Within PBEsol on HSE06 geometries, Ge replacing Y paired with Ge replacing Y in cubic Y2O3 (charge +1, spin 1/2, on the Y site with 6 O at a mean 2.28 Å and the Y site with 6 O at a mean 2.28 Å, about C1 symmetry, nucleus: O with 1 Ge at 1.85 Å and 3 Y at 2.36 to 2.47 Å, 1.85 Å from the atom with the most spin) (remark: this charge is never the stable one) is found to have a ¹⁷O A_iso of -32.1 MHz, a ¹⁷O anisotropic HFCC A_aniso (A∥ = A_iso + 2A_aniso) of -9.37 MHz, a ¹⁷O nuclear quadrupole coupling e²Qq/h of -4.62 MHz and a spin density integrated over the atom's Voronoi cell of 0.063 electrons.

Within DD-PBE0 on HSE06 geometries, N replacing O paired with N replacing O in MgO (charge +2, spin 1, about D2h symmetry, nucleus: O with 6 Mg at 1.91 to 2.17 Å, 3.17 Å from the atom with the most spin, mean of 4 alike) is found to have a ¹⁷O A_iso of -1.23 MHz, a ¹⁷O anisotropic HFCC A_aniso (A∥ = A_iso + 2A_aniso) of -0.77 MHz, a ¹⁷O nuclear quadrupole coupling e²Qq/h of -0.61 MHz and a spin density integrated over the atom's Voronoi cell of 0.007 electrons.

Within PBEsol on HSE06 geometries, Zn on Ga's site next to a vacancy of O in β-Ga2O3 (C2/m) (charge 0, spin 1/2, on the O site with 3 Ga at a mean 1.91 Å and the Ga site with 6 O at a mean 2.00 Å, about C1 symmetry, nucleus: O with 3 Ga at 1.84 to 1.95 Å, 1.85 Å from the atom with the most spin) (remark: this charge is never the stable one) is found to have a ¹⁷O A_iso of -47.0 MHz, a ¹⁷O anisotropic HFCC A_aniso (A∥ = A_iso + 2A_aniso) of -9.24 MHz, a ¹⁷O nuclear quadrupole coupling e²Qq/h of 6.61 MHz and a spin density integrated over the atom's Voronoi cell of 0.061 electrons.

Within DD-PBE0 on HSE06 geometries, Sr on Hf's site in HfZrO4 (Pc) (polar orthorhombic phase, Hf and Zr in alternate (001) planes, charge -1, spin 1/2, about C1 symmetry, nucleus: O with 2 Hf at 2.04 to 2.14 Å and 1 Zr at 2.16 Å, 4.56 Å from the atom with the most spin) (remark: this charge is never the stable one) is found to have a ¹⁷O A_iso of -2.58 MHz, a ¹⁷O anisotropic HFCC A_aniso (A∥ = A_iso + 2A_aniso) of -2.98 MHz, a ¹⁷O nuclear quadrupole coupling e²Qq/h of 1.49 MHz and a spin density integrated over the atom's Voronoi cell of 0.017 electrons.

Within HSE, Os replacing Zr in monoclinic ZrO2 (P21/c) (charge -3, spin 1/2, about C1 symmetry, nucleus: O with 1 Os at 2.01 Å and 3 Zr at 2.09 to 2.24 Å, 2.01 Å from the atom with the most spin) (remark: this charge is never the stable one) is found to have a ¹⁷O A_iso of -0.05 MHz, a ¹⁷O anisotropic HFCC A_aniso (A∥ = A_iso + 2A_aniso) of -7.49 MHz, a spin density integrated over the atom's Voronoi cell of 0.059 electrons and an integrated p spin density inside the atomic PAW sphere of 0.027 electrons.

Within HSE, In replacing Hf in ferroelectric orthorhombic HfO2 (charge -2, spin 1/2, about C1 symmetry, nucleus: O with 3 Hf at 2.08 to 2.17 Å, 2.53 Å from the atom with the most spin) (remark: this charge is never the stable one; the electron may be partly the host's own) is found to have a ¹⁷O A_iso of -57.7 MHz, a ¹⁷O anisotropic HFCC A_aniso (A∥ = A_iso + 2A_aniso) of -4.87 MHz, a spin density integrated over the atom's Voronoi cell of 0.058 electrons, an atomic s spin population ρ_s (PAW sphere) of 0.006 electrons and an integrated p spin density inside the atomic PAW sphere of 0.022 electrons.

Within r²SCAN on HSE06 geometries, Mg replacing Si paired with an interstitial Na atom in quartz (SiO2) (P3221) (charge 0, spin 1/2, about C1 symmetry, nucleus: O with 1 Si at 1.61 Å, 1 Mg at 1.92 Å and 1 Na at 2.43 Å, 2.34 Å from the atom with the most spin) (remark: in a test radical the isotropic part was over 25% off the all-electron value) is found to have a ¹⁷O A_iso of -67.4 MHz and a ¹⁷O anisotropic HFCC A_aniso (A∥ = A_iso + 2A_aniso) of -67.6 MHz.

F replacing O paired with Ge replacing Al in sapphire (Al2O3) (charge -1, spin 1/2, about C1 symmetry, nucleus: O with 3 Al at 1.79 to 1.88 Å, 2.65 Å from the atom with the most spin) was studied in DD-PBE0 on HSE06 geometries (remark: this charge is never the stable one), where its ¹⁷O A_iso equals -38.3 MHz, its ¹⁷O anisotropic HFCC A_aniso (A∥ = A_iso + 2A_aniso) equals -4.93 MHz, its ¹⁷O nuclear quadrupole coupling e²Qq/h equals 3.07 MHz and its spin density integrated over the atom's Voronoi cell equals 0.044 electrons.